First-principles data

BaNaSb (No. 189) by DFT-PBE → net magnetic moment μ 0.00 μB per atom
AuCdTb (No. 189) by DFT-PBE → ρ 11.20 g/cc, density of states at the Fermi level 0.71 per eV per atom
TmAgF4 (Cmcm) by DFT (r2SCAN) → ρ 7.75 g/cc
DyPt₂Si (No. 62) by DFT-PBE → formation enthalpy -1.17 eV/atom
NaLuMnSc2F12 (P3) by DFT (r2SCAN) → ρ 4.98 g/cc, energy relative to competing phases 38 meV atom⁻¹, atomisation energy per atom 5.47 eV/atom
Ca₃Mg₃Sb₄ (No. 186) by hybrid DFT (HSE06) → theoretical E_g^dir 1.59 eV
ErNaTe₂ (No. 166) by optB86b-vdW (remark: 4f levels left out) → theoretical VBM–CBM gap 1.14 eV
O₃ReSr (No. 62) by DFT (r2SCAN) → max. atomic moment 1.48 Bohr magnetons, volume magnetization μ_0M 0.55 T
Ba2AuO2Br (R-3m) by r2SCAN+rVV10 → ρ 6.08 g/cc, atomisation energy per atom 4.79 eV/atom
AuBrS₄W₂ (No. 26) by r2SCAN+rVV10 → shear modulus G 22 GPa, E-modulus 56 GPa
CoO₆Sr₂Ta (No. 225) by DFT (r2SCAN) → net magnetic moment μ 0.00 μB per atom
Cl₆NaTc (No. 148) by r2SCAN+rVV10 → ρ 2.93 g/cc, energy relative to competing phases 53 meV atom⁻¹, atomisation energy per atom 3.14 eV/atom, density of states at the Fermi level 0.42 per eV per atom
ClPSr₂ (No. 12) by DFT (r2SCAN) → volume 29.8 Å^3/atom
AsBa₂O₆Y (No. 38) by hybrid DFT (HSE06) → formation enthalpy -2.64 eV/atom
Co₂Cs₃Fe₃O₁₀ (No. 5) by r2SCAN+U → energy relative to competing phases 39 meV atom⁻¹
Nb₂O₁₁Tm₄ (No. 2) by DFT-PBE → volume 12.8 Å^3/atom
Cu₂Na₂S₄Zr (No. 12) by hybrid DFT (HSE06) → theoretical E_g^dir 0.73 eV
O₆P₂Pd (No. 53) by DFT-PBE → net magnetic moment μ 0.00 μB per atom
N₂O₂Si₂Zn (No. 166) by r2SCAN+rVV10 → theoretical VBM–CBM gap 4.76 eV
Be₃N₉Ti₇ (No. 156) by DFT (r2SCAN) → formation enthalpy -1.70 eV/atom
F₃OSb (No. 2) by r2SCAN+D4 → ρ 4.65 g/cc, energy relative to competing phases 30 meV atom⁻¹
Ag₂LiTaTe₄ (No. 23) by r2SCAN+rVV10 → formation enthalpy -0.36 eV/atom
FHNaO₃P (No. 9) by DD-r2SCANH → theoretical VBM–CBM gap 10.62 eV
tavorite HLiMnO₅P by DFT (r2SCAN) → theoretical VBM–CBM gap 0.80 eV